{"formula": "Cs3FeBr5", "sg": "I4/mcm", "xc": "r²SCAN+U+rVV10", "phonon contribution to the Helmholtz free energy (T = 50 K) [meV per atom]": 13, "phonon contribution to the Helmholtz free energy (T = 100 K) [meV per atom]": 1, "phonon contribution to the Helmholtz free energy (T = 200 K) [meV per atom]": -36, "phonon contribution to the Helmholtz free energy (T = 298 K) [meV per atom]": -86, "phonon contribution to the Helmholtz free energy (T = 600 K) [meV per atom]": -282, "phonon contribution to the Helmholtz free energy (T = 1000 K) [meV per atom]": -603}
{"formula": "Cu2BeSiS4", "sg": "I-42m", "xc": "DFT (r2SCAN)", "phonon contribution to the Helmholtz free energy (T = 50 K) [meV per atom]": 52, "phonon contribution to the Helmholtz free energy (T = 100 K) [meV per atom]": 50, "phonon contribution to the Helmholtz free energy (T = 200 K) [meV per atom]": 37, "phonon contribution to the Helmholtz free energy (T = 298 K) [meV per atom]": 17, "phonon contribution to the Helmholtz free energy (T = 600 K) [meV per atom]": -86, "phonon contribution to the Helmholtz free energy (T = 1000 K) [meV per atom]": -279}
{"formula": "Ti(PO4)F", "sg": "C2/c", "xc": "DFT (r2SCAN)", "phonon contribution to the Helmholtz free energy (T = 50 K) [meV per atom]": 88, "phonon contribution to the Helmholtz free energy (T = 100 K) [meV per atom]": 87, "phonon contribution to the Helmholtz free energy (T = 200 K) [meV per atom]": 80, "phonon contribution to the Helmholtz free energy (T = 298 K) [meV per atom]": 67, "phonon contribution to the Helmholtz free energy (T = 600 K) [meV per atom]": -5, "phonon contribution to the Helmholtz free energy (T = 1000 K) [meV per atom]": -153}
{"formula": "KEu2I5", "sg": "P21/c", "xc": "r²SCAN+rVV10", "phonon contribution to the Helmholtz free energy (T = 50 K) [meV per atom]": 11, "phonon contribution to the Helmholtz free energy (T = 100 K) [meV per atom]": 1, "phonon contribution to the Helmholtz free energy (T = 200 K) [meV per atom]": -36, "phonon contribution to the Helmholtz free energy (T = 298 K) [meV per atom]": -85, "phonon contribution to the Helmholtz free energy (T = 600 K) [meV per atom]": -281, "phonon contribution to the Helmholtz free energy (T = 1000 K) [meV per atom]": -601}
{"formula": "NiCrF6", "sg": "R-3", "xc": "r²SCAN+U", "phonon contribution to the Helmholtz free energy (T = 50 K) [meV per atom]": 59, "phonon contribution to the Helmholtz free energy (T = 100 K) [meV per atom]": 57, "phonon contribution to the Helmholtz free energy (T = 200 K) [meV per atom]": 48, "phonon contribution to the Helmholtz free energy (T = 298 K) [meV per atom]": 30, "phonon contribution to the Helmholtz free energy (T = 600 K) [meV per atom]": -62, "phonon contribution to the Helmholtz free energy (T = 1000 K) [meV per atom]": -241}
{"formula": "ordered Ge0.25Si0.75O2", "sg": "P3221", "xc": "DFT (r2SCAN)", "phonon contribution to the Helmholtz free energy (T = 50 K) [meV per atom]": 99, "phonon contribution to the Helmholtz free energy (T = 100 K) [meV per atom]": 98, "phonon contribution to the Helmholtz free energy (T = 200 K) [meV per atom]": 91, "phonon contribution to the Helmholtz free energy (T = 298 K) [meV per atom]": 78, "phonon contribution to the Helmholtz free energy (T = 600 K) [meV per atom]": 10, "phonon contribution to the Helmholtz free energy (T = 1000 K) [meV per atom]": -131}
{"formula": "CaCdGe", "sg": "P-62m", "xc": "DFT (r2SCAN)", "phonon contribution to the Helmholtz free energy (T = 50 K) [meV per atom]": 24, "phonon contribution to the Helmholtz free energy (T = 100 K) [meV per atom]": 19, "phonon contribution to the Helmholtz free energy (T = 200 K) [meV per atom]": -4, "phonon contribution to the Helmholtz free energy (T = 298 K) [meV per atom]": -39, "phonon contribution to the Helmholtz free energy (T = 600 K) [meV per atom]": -189, "phonon contribution to the Helmholtz free energy (T = 1000 K) [meV per atom]": -448}
{"formula": "Nd3Si2S8I", "sg": "C2/c", "xc": "DFT (r2SCAN)", "phonon contribution to the Helmholtz free energy (T = 50 K) [meV per atom]": 42, "phonon contribution to the Helmholtz free energy (T = 100 K) [meV per atom]": 38, "phonon contribution to the Helmholtz free energy (T = 200 K) [meV per atom]": 20, "phonon contribution to the Helmholtz free energy (T = 298 K) [meV per atom]": -6, "phonon contribution to the Helmholtz free energy (T = 600 K) [meV per atom]": -130, "phonon contribution to the Helmholtz free energy (T = 1000 K) [meV per atom]": -351}
{"formula": "ε-W2C", "xc": "DFT (r2SCAN)", "phonon contribution to the Helmholtz free energy (T = 50 K) [meV per atom]": 58, "phonon contribution to the Helmholtz free energy (T = 100 K) [meV per atom]": 55, "phonon contribution to the Helmholtz free energy (T = 200 K) [meV per atom]": 40, "phonon contribution to the Helmholtz free energy (T = 298 K) [meV per atom]": 16, "phonon contribution to the Helmholtz free energy (T = 600 K) [meV per atom]": -93, "phonon contribution to the Helmholtz free energy (T = 1000 K) [meV per atom]": -293}
{"formula": "Ba3SiO5", "sg": "I4/mcm", "xc": "DFT (r2SCAN)", "phonon contribution to the Helmholtz free energy (T = 50 K) [meV per atom]": 57, "phonon contribution to the Helmholtz free energy (T = 100 K) [meV per atom]": 53, "phonon contribution to the Helmholtz free energy (T = 200 K) [meV per atom]": 37, "phonon contribution to the Helmholtz free energy (T = 298 K) [meV per atom]": 13, "phonon contribution to the Helmholtz free energy (T = 600 K) [meV per atom]": -99, "phonon contribution to the Helmholtz free energy (T = 1000 K) [meV per atom]": -304}
{"formula": "ordered Mg0.5Zn0.5TiO3", "sg": "R3", "xc": "DFT (r2SCAN)", "phonon contribution to the Helmholtz free energy (T = 50 K) [meV per atom]": 71, "phonon contribution to the Helmholtz free energy (T = 100 K) [meV per atom]": 70, "phonon contribution to the Helmholtz free energy (T = 200 K) [meV per atom]": 63, "phonon contribution to the Helmholtz free energy (T = 298 K) [meV per atom]": 50, "phonon contribution to the Helmholtz free energy (T = 600 K) [meV per atom]": -27, "phonon contribution to the Helmholtz free energy (T = 1000 K) [meV per atom]": -184}
{"formula": "MnP2O6", "sg": "C2/c", "xc": "r²SCAN+U", "phonon contribution to the Helmholtz free energy (T = 50 K) [meV per atom]": 95, "phonon contribution to the Helmholtz free energy (T = 100 K) [meV per atom]": 93, "phonon contribution to the Helmholtz free energy (T = 200 K) [meV per atom]": 85, "phonon contribution to the Helmholtz free energy (T = 298 K) [meV per atom]": 71, "phonon contribution to the Helmholtz free energy (T = 600 K) [meV per atom]": -4, "phonon contribution to the Helmholtz free energy (T = 1000 K) [meV per atom]": -153}
{"formula": "Th3Ge2", "sg": "P4/mbm", "xc": "DFT (r2SCAN)", "phonon contribution to the Helmholtz free energy (T = 50 K) [meV per atom]": 19, "phonon contribution to the Helmholtz free energy (T = 100 K) [meV per atom]": 13, "phonon contribution to the Helmholtz free energy (T = 200 K) [meV per atom]": -14, "phonon contribution to the Helmholtz free energy (T = 298 K) [meV per atom]": -54, "phonon contribution to the Helmholtz free energy (T = 600 K) [meV per atom]": -218, "phonon contribution to the Helmholtz free energy (T = 1000 K) [meV per atom]": -496}
{"formula": "Nb2Al", "sg": "P42/mnm", "xc": "DFT (r2SCAN)", "phonon contribution to the Helmholtz free energy (T = 50 K) [meV per atom]": 39, "phonon contribution to the Helmholtz free energy (T = 100 K) [meV per atom]": 37, "phonon contribution to the Helmholtz free energy (T = 200 K) [meV per atom]": 23, "phonon contribution to the Helmholtz free energy (T = 298 K) [meV per atom]": -1, "phonon contribution to the Helmholtz free energy (T = 600 K) [meV per atom]": -117, "phonon contribution to the Helmholtz free energy (T = 1000 K) [meV per atom]": -329}
{"formula": "Ba3Sn2O7", "sg": "I4/mmm", "xc": "DFT (r2SCAN)", "phonon contribution to the Helmholtz free energy (T = 50 K) [meV per atom]": 51, "phonon contribution to the Helmholtz free energy (T = 100 K) [meV per atom]": 49, "phonon contribution to the Helmholtz free energy (T = 200 K) [meV per atom]": 35, "phonon contribution to the Helmholtz free energy (T = 298 K) [meV per atom]": 13, "phonon contribution to the Helmholtz free energy (T = 600 K) [meV per atom]": -93, "phonon contribution to the Helmholtz free energy (T = 1000 K) [meV per atom]": -291}
{"formula": "Ba2LaRuO6", "sg": "C2/m", "xc": "DFT (r2SCAN)", "phonon contribution to the Helmholtz free energy (T = 50 K) [meV per atom]": 50, "phonon contribution to the Helmholtz free energy (T = 100 K) [meV per atom]": 47, "phonon contribution to the Helmholtz free energy (T = 200 K) [meV per atom]": 32, "phonon contribution to the Helmholtz free energy (T = 298 K) [meV per atom]": 8, "phonon contribution to the Helmholtz free energy (T = 600 K) [meV per atom]": -104, "phonon contribution to the Helmholtz free energy (T = 1000 K) [meV per atom]": -309}
{"formula": "Gd2Mo2O7", "sg": "I41/a", "xc": "r²SCAN+U", "phonon contribution to the Helmholtz free energy (T = 50 K) [meV per atom]": 61, "phonon contribution to the Helmholtz free energy (T = 100 K) [meV per atom]": 59, "phonon contribution to the Helmholtz free energy (T = 200 K) [meV per atom]": 49, "phonon contribution to the Helmholtz free energy (T = 298 K) [meV per atom]": 31, "phonon contribution to the Helmholtz free energy (T = 600 K) [meV per atom]": -62, "phonon contribution to the Helmholtz free energy (T = 1000 K) [meV per atom]": -241}
{"formula": "zircon-type ScPO4", "sg": "I41/amd", "xc": "DFT (r2SCAN)", "phonon contribution to the Helmholtz free energy (T = 50 K) [meV per atom]": 94, "phonon contribution to the Helmholtz free energy (T = 100 K) [meV per atom]": 93, "phonon contribution to the Helmholtz free energy (T = 200 K) [meV per atom]": 88, "phonon contribution to the Helmholtz free energy (T = 298 K) [meV per atom]": 77, "phonon contribution to the Helmholtz free energy (T = 600 K) [meV per atom]": 11, "phonon contribution to the Helmholtz free energy (T = 1000 K) [meV per atom]": -127}
{"formula": "Y4FeGa12", "sg": "Im-3m", "xc": "DFT (r2SCAN)", "phonon contribution to the Helmholtz free energy (T = 50 K) [meV per atom]": 26, "phonon contribution to the Helmholtz free energy (T = 100 K) [meV per atom]": 22, "phonon contribution to the Helmholtz free energy (T = 200 K) [meV per atom]": 1, "phonon contribution to the Helmholtz free energy (T = 298 K) [meV per atom]": -32, "phonon contribution to the Helmholtz free energy (T = 600 K) [meV per atom]": -174, "phonon contribution to the Helmholtz free energy (T = 1000 K) [meV per atom]": -424}
{"formula": "WO3", "sg": "P21/c", "xc": "DFT (r2SCAN)", "phonon contribution to the Helmholtz free energy (T = 50 K) [meV per atom]": 75, "phonon contribution to the Helmholtz free energy (T = 100 K) [meV per atom]": 74, "phonon contribution to the Helmholtz free energy (T = 200 K) [meV per atom]": 65, "phonon contribution to the Helmholtz free energy (T = 298 K) [meV per atom]": 49, "phonon contribution to the Helmholtz free energy (T = 600 K) [meV per atom]": -34, "phonon contribution to the Helmholtz free energy (T = 1000 K) [meV per atom]": -198}
{"formula": "NaBN2H6", "sg": "P21/c", "xc": "DFT (r2SCAN)", "phonon contribution to the Helmholtz free energy (T = 50 K) [meV per atom]": 209, "phonon contribution to the Helmholtz free energy (T = 100 K) [meV per atom]": 208, "phonon contribution to the Helmholtz free energy (T = 200 K) [meV per atom]": 202, "phonon contribution to the Helmholtz free energy (T = 298 K) [meV per atom]": 192, "phonon contribution to the Helmholtz free energy (T = 600 K) [meV per atom]": 141, "phonon contribution to the Helmholtz free energy (T = 1000 K) [meV per atom]": 37}
{"formula": "PdTi2S6", "sg": "P-1", "xc": "r²SCAN+rVV10", "phonon contribution to the Helmholtz free energy (T = 50 K) [meV per atom]": 46, "phonon contribution to the Helmholtz free energy (T = 100 K) [meV per atom]": 43, "phonon contribution to the Helmholtz free energy (T = 200 K) [meV per atom]": 30, "phonon contribution to the Helmholtz free energy (T = 298 K) [meV per atom]": 8, "phonon contribution to the Helmholtz free energy (T = 600 K) [meV per atom]": -100, "phonon contribution to the Helmholtz free energy (T = 1000 K) [meV per atom]": -302}
{"formula": "La4O4SeS2", "sg": "Amm2", "xc": "DFT (r2SCAN)", "phonon contribution to the Helmholtz free energy (T = 50 K) [meV per atom]": 42, "phonon contribution to the Helmholtz free energy (T = 100 K) [meV per atom]": 39, "phonon contribution to the Helmholtz free energy (T = 200 K) [meV per atom]": 24, "phonon contribution to the Helmholtz free energy (T = 298 K) [meV per atom]": 0.0, "phonon contribution to the Helmholtz free energy (T = 600 K) [meV per atom]": -117, "phonon contribution to the Helmholtz free energy (T = 1000 K) [meV per atom]": -330}
{"formula": "ramsdellite TiO2", "sg": "Pnma", "xc": "DFT (r2SCAN)", "phonon contribution to the Helmholtz free energy (T = 50 K) [meV per atom]": 73, "phonon contribution to the Helmholtz free energy (T = 100 K) [meV per atom]": 72, "phonon contribution to the Helmholtz free energy (T = 200 K) [meV per atom]": 66, "phonon contribution to the Helmholtz free energy (T = 298 K) [meV per atom]": 52, "phonon contribution to the Helmholtz free energy (T = 600 K) [meV per atom]": -24, "phonon contribution to the Helmholtz free energy (T = 1000 K) [meV per atom]": -179}
{"formula": "BaAg2GeSe3S", "sg": "P1", "xc": "r²SCAN+rVV10", "phonon contribution to the Helmholtz free energy (T = 50 K) [meV per atom]": 23, "phonon contribution to the Helmholtz free energy (T = 100 K) [meV per atom]": 16, "phonon contribution to the Helmholtz free energy (T = 200 K) [meV per atom]": -12, "phonon contribution to the Helmholtz free energy (T = 298 K) [meV per atom]": -50, "phonon contribution to the Helmholtz free energy (T = 600 K) [meV per atom]": -213, "phonon contribution to the Helmholtz free energy (T = 1000 K) [meV per atom]": -487}
{"formula": "HgCdTe2", "sg": "I-42d", "xc": "r²SCAN+rVV10", "phonon contribution to the Helmholtz free energy (T = 50 K) [meV per atom]": 14, "phonon contribution to the Helmholtz free energy (T = 100 K) [meV per atom]": 4, "phonon contribution to the Helmholtz free energy (T = 200 K) [meV per atom]": -32, "phonon contribution to the Helmholtz free energy (T = 298 K) [meV per atom]": -79, "phonon contribution to the Helmholtz free energy (T = 600 K) [meV per atom]": -269, "phonon contribution to the Helmholtz free energy (T = 1000 K) [meV per atom]": -581}
{"formula": "Nb3SeBr7", "sg": "P3m1", "xc": "r²SCAN+rVV10", "phonon contribution to the Helmholtz free energy (T = 50 K) [meV per atom]": 29, "phonon contribution to the Helmholtz free energy (T = 100 K) [meV per atom]": 24, "phonon contribution to the Helmholtz free energy (T = 200 K) [meV per atom]": 4, "phonon contribution to the Helmholtz free energy (T = 298 K) [meV per atom]": -28, "phonon contribution to the Helmholtz free energy (T = 600 K) [meV per atom]": -168, "phonon contribution to the Helmholtz free energy (T = 1000 K) [meV per atom]": -413}
{"formula": "Ca3SbP", "sg": "Pnma", "xc": "r²SCAN+rVV10", "phonon contribution to the Helmholtz free energy (T = 50 K) [meV per atom]": 29, "phonon contribution to the Helmholtz free energy (T = 100 K) [meV per atom]": 25, "phonon contribution to the Helmholtz free energy (T = 200 K) [meV per atom]": 3, "phonon contribution to the Helmholtz free energy (T = 298 K) [meV per atom]": -29, "phonon contribution to the Helmholtz free energy (T = 600 K) [meV per atom]": -170, "phonon contribution to the Helmholtz free energy (T = 1000 K) [meV per atom]": -416}
{"formula": "Ba3Ca2Si2N6", "sg": "C2/c", "xc": "DFT (r2SCAN)", "phonon contribution to the Helmholtz free energy (T = 50 K) [meV per atom]": 64, "phonon contribution to the Helmholtz free energy (T = 100 K) [meV per atom]": 62, "phonon contribution to the Helmholtz free energy (T = 200 K) [meV per atom]": 50, "phonon contribution to the Helmholtz free energy (T = 298 K) [meV per atom]": 30, "phonon contribution to the Helmholtz free energy (T = 600 K) [meV per atom]": -66, "phonon contribution to the Helmholtz free energy (T = 1000 K) [meV per atom]": -249}
{"formula": "InCrCl6", "sg": "C2", "xc": "r²SCAN+U+rVV10", "phonon contribution to the Helmholtz free energy (T = 50 K) [meV per atom]": 35, "phonon contribution to the Helmholtz free energy (T = 100 K) [meV per atom]": 31, "phonon contribution to the Helmholtz free energy (T = 200 K) [meV per atom]": 14, "phonon contribution to the Helmholtz free energy (T = 298 K) [meV per atom]": -15, "phonon contribution to the Helmholtz free energy (T = 600 K) [meV per atom]": -143, "phonon contribution to the Helmholtz free energy (T = 1000 K) [meV per atom]": -372}
{"formula": "MgIn2S4", "sg": "I-42m", "xc": "r²SCAN+rVV10", "phonon contribution to the Helmholtz free energy (T = 50 K) [meV per atom]": 39, "phonon contribution to the Helmholtz free energy (T = 100 K) [meV per atom]": 35, "phonon contribution to the Helmholtz free energy (T = 200 K) [meV per atom]": 18, "phonon contribution to the Helmholtz free energy (T = 298 K) [meV per atom]": -9, "phonon contribution to the Helmholtz free energy (T = 600 K) [meV per atom]": -134, "phonon contribution to the Helmholtz free energy (T = 1000 K) [meV per atom]": -357}
{"formula": "MgNiO3", "sg": "R-3", "xc": "r²SCAN+U", "phonon contribution to the Helmholtz free energy (T = 50 K) [meV per atom]": 82, "phonon contribution to the Helmholtz free energy (T = 100 K) [meV per atom]": 81, "phonon contribution to the Helmholtz free energy (T = 200 K) [meV per atom]": 77, "phonon contribution to the Helmholtz free energy (T = 298 K) [meV per atom]": 67, "phonon contribution to the Helmholtz free energy (T = 600 K) [meV per atom]": 2, "phonon contribution to the Helmholtz free energy (T = 1000 K) [meV per atom]": -137}